Within r2SCAN+rVV10 shifted to the HSE06 gap, SrV2F12 in P-4m2, no. 115 is found to have an energy at which direct absorption first reaches 1 per micrometre of 5.03 eV, a theoretical onset–gap separation (E_onset − E_gap) of 0.20 eV, an energy at which direct absorption first reaches 10 per micrometre of 5.11 eV, a 589 nm absorption coefficient due to k-conserving transitions of 0.00 per μm and a maximum theoretical PV efficiency for a 0.5-micrometer-thick absorber (direct absorption only) of 0.0 %. Within r2SCAN+U+rVV10 shifted to the HSE06 gap, K2Mn3Br2Cl6 in R-3m is found to have an energy at which direct absorption first reaches 1 per micrometre of 5.56 eV, a theoretical onset–gap separation (E_onset − E_gap) of 0.79 eV, an energy at which direct absorption first reaches 10 per micrometre of 6.17 eV, a 589 nm absorption coefficient due to k-conserving transitions of 0.00 per μm and a maximum theoretical PV efficiency for a 0.5-micrometer-thick absorber (direct absorption only) of 0.0 %. FeHf(SO4)3 in Cc, no. 9 was studied in r2SCAN+U shifted to the HSE06 gap, where its energy at which direct absorption first reaches 1 per micrometre equals 3.92 eV, its theoretical onset–gap separation (E_onset − E_gap) equals 0.06 eV, its energy at which direct absorption first reaches 10 per micrometre equals 6.37 eV, its 589 nm absorption coefficient due to k-conserving transitions equals 0.00 per μm and its maximum theoretical PV efficiency for a 0.5-micrometer-thick absorber (direct absorption only) equals 0.1 %. Within r2SCAN+rVV10 shifted to the HSE06 gap, C8H17ClF2N3O2P in P-1, no. 2 is found to have an energy at which direct absorption first reaches 1 per micrometre of 5.35 eV, a theoretical onset–gap separation (E_onset − E_gap) of 0.01 eV, an energy at which direct absorption first reaches 10 per micrometre of 6.54 eV, a 589 nm absorption coefficient due to k-conserving transitions of 0.00 per μm and a maximum theoretical PV efficiency for a 0.5-micrometer-thick absorber (direct absorption only) of 0.0 %. Rb2Be3S4 in Ibam was studied in r2SCAN shifted to the HSE06 gap, where its energy at which direct absorption first reaches 1 per micrometre equals 5.21 eV, its theoretical onset–gap separation (E_onset − E_gap) equals 0.86 eV, its energy at which direct absorption first reaches 10 per micrometre equals 5.80 eV, its 589 nm absorption coefficient due to k-conserving transitions equals 0.00 per μm and its maximum theoretical PV efficiency for a 0.5-micrometer-thick absorber (direct absorption only) equals 0.0 %. K3Y(BO3)2 in P-3m1, no. 164 was studied in r2SCAN shifted to the HSE06 gap, where its energy at which direct absorption first reaches 1 per micrometre equals 5.86 eV, its theoretical onset–gap separation (E_onset − E_gap) equals 1.26 eV, its energy at which direct absorption first reaches 10 per micrometre equals 7.22 eV, its 589 nm absorption coefficient due to k-conserving transitions equals 0.00 per μm and its maximum theoretical PV efficiency for a 0.5-micrometer-thick absorber (direct absorption only) equals 0.0 %. Within r2SCAN+U shifted to the HSE06 gap, BaVWO6 in C2, no. 5 is found to have an energy at which direct absorption first reaches 1 per micrometre of 2.94 eV, a theoretical onset–gap separation (E_onset − E_gap) of 0.08 eV, an energy at which direct absorption first reaches 10 per micrometre of 3.01 eV, a 589 nm absorption coefficient due to k-conserving transitions of 0.00 per μm and a maximum theoretical PV efficiency for a 0.5-micrometer-thick absorber (direct absorption only) of 4.1 %. LiUCl6 in C2, no. 5 was studied in r2SCAN+rVV10 shifted to the HSE06 gap, where its energy at which direct absorption first reaches 1 per micrometre equals 4.58 eV, its theoretical onset–gap separation (E_onset − E_gap) equals 1.06 eV, its energy at which direct absorption first reaches 10 per micrometre equals 4.75 eV, its 589 nm absorption coefficient due to k-conserving transitions equals 0.00 per μm and its maximum theoretical PV efficiency for a 0.5-micrometer-thick absorber (direct absorption only) equals 0.2 %. CaTaSbO6 in P-31c, no. 163 was studied in r2SCAN shifted to the HSE06 gap, where its energy at which direct absorption first reaches 1 per micrometre equals 5.24 eV, its theoretical onset–gap separation (E_onset − E_gap) equals 0.36 eV, its energy at which direct absorption first reaches 10 per micrometre equals 5.60 eV, its 589 nm absorption coefficient due to k-conserving transitions equals 0.00 per μm and its maximum theoretical PV efficiency for a 0.5-micrometer-thick absorber (direct absorption only) equals 0.0 %. Within r2SCAN shifted to the HSE06 gap+SOC, LuBi3O6 in R-3, no. 148 is found to have an energy at which direct absorption first reaches 1 per micrometre of 3.25 eV, a theoretical onset–gap separation (E_onset − E_gap) of 0.05 eV, an energy at which direct absorption first reaches 10 per micrometre of 3.57 eV, a 589 nm absorption coefficient due to k-conserving transitions of 0.00 per μm and a maximum theoretical PV efficiency for a 0.5-micrometer-thick absorber (direct absorption only) of 2.5 %. Pm(OH)3 in P6_3/m, no. 176 was studied in r2SCAN shifted to the HSE06 gap (remark: 4f levels left out), where its energy at which direct absorption first reaches 1 per micrometre equals 5.49 eV, its theoretical onset–gap separation (E_onset − E_gap) equals 0.06 eV, its energy at which direct absorption first reaches 10 per micrometre equals 6.53 eV, its 589 nm absorption coefficient due to k-conserving transitions equals 0.00 per μm and its maximum theoretical PV efficiency for a 0.5-micrometer-thick absorber (direct absorption only) equals 0.0 %. KLiPbCl4 in P21/m was studied in r2SCAN shifted to the HSE06 gap+SOC, where its energy at which direct absorption first reaches 1 per micrometre equals 4.35 eV, its theoretical onset–gap separation (E_onset − E_gap) equals 0.05 eV, its energy at which direct absorption first reaches 10 per micrometre equals 4.40 eV, its 589 nm absorption coefficient due to k-conserving transitions equals 0.00 per μm and its maximum theoretical PV efficiency for a 0.5-micrometer-thick absorber (direct absorption only) equals 0.0 %.